Simulation summary

crystal	symmetry	case	theory	remark	result
atomic H adsorbed on fluorinated monoclinic ZrO2(-111), with 18.0 F per nm²	-	coverage 0.75 per nm²	r2SCAN+rVV10	the surface is metastable, as it has a lower form; a bond of the surface opens	shortest adsorbate–surface H–F distance 1.01 angstrom
isolated neutral N–Ir atom pair	-	lowest electronic state found, classical scattering by the repulsive part of the potential, by centre-of-mass energy	scalar-relativistic PBE0	not checked against measurements	momentum-transfer cross section at 100 eV 2.61 Å²; momentum-transfer cross section at 300 eV 1.67 Å²; momentum-transfer cross section at 1000 eV 0.882 Å²; momentum-transfer cross section at 3000 eV 0.422 Å²
isolated neutral O–Pt atom pair	-	lowest electronic state found, head-on collision, by centre-of-mass energy	scalar-relativistic LDA	not checked against measurements	distance of closest approach at 300 eV 0.686 angstrom; distance of closest approach at 1000 eV 0.4889 angstrom; distance of closest approach at 3000 eV 0.3313 angstrom
electron-impact fragmentation of Co(O)H2 gas into a rearranged Co(O)H⁺ cation and the atomic anion H⁻	-	-	ωB97M-V//ωB97X-D3(BJ)	not checked against measurements; unsure, as CCSD(T) disagrees; a species has a lower, rearranged form; the neutral has a lower form	thermodynamic energy threshold E_thr at 0 K 7.00 eV
Σ13 (320)[001] symmetric tilt grain boundary in bcc Ta	-	-	r2SCAN	-	nearest-neighbor Ta-Ta distance (shortest) 2.61 angstrom
N-doped SiGe (F-43m, 8.7×10²⁰ cm⁻³, 3.7% of Ge sites substituted)	-	ordered alloy, periodic array of neutral dopants, at the undoped r2SCAN lattice, site symmetry 3m, no spin-orbit coupling	HSE06 on r2SCAN geometries	not checked against measurements; another form is close in energy, and other methods may prefer it	M_tot per dopant 0.99 μ_B; site-projected magnetic moment of N 0.06 μ_B; moment carried by the atoms neighbouring nitrogen 0.24 μ_B
wz-AlN with a cation-site Sc concentration of 16.7%	-	stress-free, one quasi-random Al40Sc8N48 cell, uniform polarization reversal through the layered hexagonal structure	r2SCAN	the same calculation in r2SCAN+rVV10 missed its lab check; real films switch at far lower fields	Ec (intrinsic, max. path slope, forward) 22.3 MV/cm; intrinsic Ec from the steepest slope of the path (backward) 22.4 MV/cm
InGaZnO4	P2/m, #10	Ir_Ga defect, Ga and Zn ordered in rows, charge +2, atom: Ga with 5 O at 1.86 to 2.39 Å, 3.2 Å from the defect	r2SCAN	-	Ga Bader charge q (ground state) 1.90 e; Ga Bader charge variation ΔQ with respect to the perfect lattice -0.03 e
Sc3TlC	Pm-3m	r2SCAN structure	LAK	its Fermi surface is small, so slight doping could change this greatly	ρ₀ × λ, isotropic constant electron mean free path 304 ×10⁻¹⁶ Ω m²
self-trapped holes (peroxide, charge state +2) in amorphous In-Ga-O (In:Ga = 3:1)	-	-	HISS	a learned potential made the glass; not checked against measurements, and a related check on crystals missed	standard deviation of the (+2/0) charge transition level across sites at the top of the valence band 0.13 eV; site-to-site standard deviation of the +2/0 thermodynamic transition level measured from the valence band maximum (sites at the valence band edge) 0.11 eV
4H-SiC	-	Ru_Si defect, 4H polytype, hexagonal (h) Si site, neutral, 1e20 defects/cm³	HSE06 (partly with r2SCAN force constants) + T-matrix and Boltzmann transport	the same calculation in r2SCAN missed its lab check; from a small supercell, whose images affect the defect strongly	in-plane (⊥ c) lattice thermal conductivity at room temperature 192 W/(m K); lattice thermal conductivity along the c axis at room temperature 167 W/(m K)
gas-phase dissociation SnMe3(Me-amd)⁻ (rearranged) → SnMe3 + Me-amd⁻	-	Me-amd: N,N'-dimethylacetamidinato	ωB97M-V//ωB97X-D3(BJ)	not checked against measurements; the ion is at best metastable	D(0 K) 1.04 eV